Simulation summary

With DFT-PBEsol, we obtain for anti-site disordering in Mo1 Si2 in I4/mmm (long-range order parameter 0.50, where 1 is ordered and 0 random, begun with parallel moments) (remark: run without spin, though such a defect may be magnetic; the lattice partly rebuilt itself on relaxing; a cell changed shape, which a film might not allow; relaxed without spin) a density of states at the Fermi level of 0.38 states/(eV atom) and an excess energy per atom over the defect-free crystal of 0.438 eV atom⁻¹.

Calculations on the reaction TiCpCl3* + SiCl3* → TiCpCl2* + SiCl4* on Si-terminated C49-TiSi2(021) (axes a < c < b) with RPBE//rev-vdW-DF2 (remark: an adsorbed state has a lower form, perhaps behind a barrier; a lower path, on which other bonds change too, may exist) yield an activation energy relative to the separately adsorbed reactants of 1.72 eV.

Calculations on an O atom (bonded to 2 In and 2 Ga; 2.66 Å from the defect) at an O vacancy with one H 4.6 Å away (charge +1; as H on metal; the missing O was bonded to 1 In and 3 Zn; the metals nearest to the vacant site are Zn at 1.9 Å, Zn at 2.3 Å, In at 2.6 Å, Zn at 2.9 Å and Ga at 3.2 Å) in amorphous InGaZnO4 (cooled at 270 K/ps) with DFT-r2SCAN (remark: not checked against measurements; a learned potential made the glass; includes a lasting rearrangement of the glass; without the cell's charged background, about 0.2 eV higher per unit of positive charge; with the core hole its sign may differ) yield an O 1s binding energy shift in the initial-state approximation, relative to the O mean in the pristine film of 0.29 eV and an initial-state oxygen 1s core-electron binding energy minus that of the same atom without the defect of -0.15 eV.

Calculations on a nearest-neighbor Al_Si–As_Si pair in alpha-quartz SiO2 (net spin 0 μB at charge 0 and 1 μB at charge -1) with DFT-r2SCAN (remark: one charge is never the lowest (negative U); the carrier changes its orbital on the way; such barriers missed their lab check, and real ones can be far lower) yield a height of the crossing point above the initial-state minimum in the configuration coordinate diagram, hole capture at q = -1 of 0.83 eV.

With harmonic transition-state theory on optB88-vdW//rev-vdW-DF2, we obtain for Rh(c-C(CH2)CHCHCHCH)* → Rh* + c-C(CH2)CHCHCHCH* on Rh(100) (remark: the same calculation in rev-vdW-DF2 missed its lab check on barriers) a lg(k_rev/s⁻¹) at 300 °C, site-normalised, unit coverages of 5.7.

With PBEsol ΔSCF on r²SCAN+rVV10 geometries, we obtain for a Cl atom (bonded to P; one of 3 alike) of intact adsorbed PCl3 on bare CoSi2(111), ending in a Si-Co-Si trilayer (coverage 0.91 per nm²) (remark: not checked against measurements; at best metastable, as a reacted form is lower) a Cl 2p3/2 binding energy shift relative to Cl bonded to P in gas-phase PCl3 (work function of the adsorbate-free surface added) of -2.15 eV.

Calculations on a nearest-neighbor P_Si–P_Si pair in sinoite (Si2N2O) (charge 0, C1 symmetry, local vibrational mode: the highest of 2, mainly a stretch of N-P) with DFT-r2SCAN (remark: its lab check passed, but had no case like this) yield an isotopic shift in harmonic frequency on replacing ¹⁴N with ¹⁵N at a site 1.53 Å from the defect's P of -32.0 cm⁻¹.

Calculations on C on Si's site next to C on Si's site in β-Si3N4 in P63/m (net spin 0 μB at charge 0 and 1 μB at charge -1, in a metastable form at charge -1) with DFT-HSE06 (remark: one charge is never the lowest (negative U); the pair isn't bound at some charges; such barriers missed their lab check, and real ones can be far lower) yield a classical electron trapping barrier from configuration-coordinate potential energy curves, defect charge 0 before capture of 0.93 eV, a Marcus barrier height for electron trapping at the defect with charge 0 of 0.29 eV, a height of the crossing point above the initial-state minimum in the configuration coordinate diagram, hole capture at q = -1 of 1.40 eV and a Marcus barrier for hole capture in charge state -1 of 2.20 eV.

With DFT-r2SCAN, we obtain for a Si vacancy near the interface of pseudomorphic Si on Si0.75Ge0.25(001) (2.1 Å into the Si0.75Ge0.25 from interface 1, at a site bonded to 4 Si) (remark: one site in one model; shallow levels aren't counted; a nearby site is lower; a lower state of another sort isn't counted) a thermodynamically stable charge state for EF at the Si0.75Ge0.25 valence band maximum of 0.00 e and a stable defect charge state at EF = EC of Si0.75Ge0.25 of -2 e.

With transition-state theory on PBEsol with r²SCAN+rVV10's prefactor, we obtain for a single Ga adatom on bare InAs(110) (remark: the same calculation in r2SCAN+rVV10 missed its lab check on barriers) a rate constant k_hop(25 °C) per path, second easiest direction of 31 s⁻¹, a rate constant k_hop(100 °C) per path, second easiest direction of 4500 s⁻¹, a rate constant k_hop(250 °C) per path, second easiest direction of 1.3e+06 s⁻¹ and a rate constant k_hop(400 °C) per path, second easiest direction of 3.1e+07 s⁻¹.

With DFT-r2SCAN, we obtain for a nearest-neighbor Cl_C–Ga_Si pair in 4H-SiC (4H polytype, charge -2, on the C site with 4 Si at 1.88 to 1.90 Å and the Si site with 4 C at 1.88 to 1.89 Å) a Si Bader charge averaged over 3 atoms located 3.8 Å from the center of the defect of 2.77 e, a C Bader charge averaged over 2 atoms located 4.0 Å from the center of the defect of -2.81 e and a Bader charge of one C atom 5.7 Å from the defect center of -2.80 e.

With ωB97M-V/C-PCM//B3LYP-D4, we obtain for the aqueous cleavage of the Ge-Si bond of GeH2(SiH3)-SiH3 (a cluster model of SiGe) by water (6 further explicit waters, in pure water, direct path with no adduct) (remark: this method missed its lab check; the change with temperature is unreliable; rough, as its top isn't a saddle; ωB97M-V's barriers for Ge and SiGe are far above those from measured etch rates) a lg(k/s⁻¹) per bond from Eyring theory in pure H2O at 80 °C of -18.8 and a lg(k/s⁻¹) per bond from Eyring theory in pure H2O at 160 °C of -14.6.

Calculations on polar orthorhombic (Pca21) HfO2 with Mg on 6.25% of the cation sites and Ta on 12.5% of the cation sites (stress-free, one quasi-random Hf26Ta4Mg2O64 cell, uniform polarization reversal with the polar and spacer layers swapping roles) with r²SCAN+rVV10 (remark: this method missed its lab check; real films switch at far lower fields) yield an intrinsic coercive field for forward switching, from the steepest slope of the energy path of 11.2 MV/cm and an intrinsic coercive field from the maximum slope of the switching path, backward of 13.6 MV/cm.

With optB88-vdW//rev-vdW-DF2, we obtain for SiHI2 adsorbed on Co/Si-terminated CoSi(100) precovered with 2.6 acac per nm² (1.56 nm² cell, acac: acetylacetonate) (remark: the same calculation in rev-vdW-DF2 missed its lab check on clean surfaces) a reaction energy to form it from the gases HI, SiH4 and H2 of -2.70 eV.

With DFT-r2SCAN, we obtain for a Ga atom (neighbours O at 1.84, 1.86 and 1.88 Å; H at 1.59 Å; nearest metal Ga at 2.97 Å; 1.59 Å from the defect) at an O vacancy holding one H (charge +1; as H on metal; the missing O was bonded to 3 Ga; nearest metals Ga at 1.9 Å, Ga at 1.9 Å, Ga at 2.6 Å, In at 3.2 Å and Ga at 3.3 Å) in amorphous ternary oxide containing indium and gallium in a mole ratio of 1 to 2 (remark: not checked against measurements; a learned potential made the glass; without the cell's charged background, about 0.2 eV higher per unit of positive charge; with the core hole its sign may differ) a Ga 1s binding energy shift in the initial-state approximation, relative to the Ga mean in the pristine film of -0.02 eV and an initial-state gallium 1s core-electron binding energy minus that of the same atom without the defect of -0.08 eV.

With DFT-r2SCAN, we obtain for an O atom (bonded to 1 In and 3 Zn; 3.50 Å from the defect) at an O vacancy (charge +2; the missing O was bonded to 5 Zn; nearest metals Zn at 2.0 Å, Zn at 2.1 Å, Zn at 2.1 Å, Zn at 2.5 Å and Zn at 2.5 Å) in amorphous In-Zn oxide (In:Zn = 1:2) (remark: not checked against measurements; a learned potential made the glass; includes a lasting rearrangement of the glass; without the cell's charged background, about 0.2 eV higher per unit of positive charge; with the core hole its sign may differ) an O 1s binding energy shift in the initial-state approximation, relative to the O mean in the pristine film of -0.93 eV and an initial-state oxygen 1s core-electron binding energy minus that of the same atom without the defect of -0.46 eV.